{"compound": "cubic Ni4N(110)", "system": "half a plane of Ni termination above Ni2N", "method": "r2SCAN meta-GGA", "outward displacement of the outermost Ni atoms relative to the slab centre [Å]": -0.19}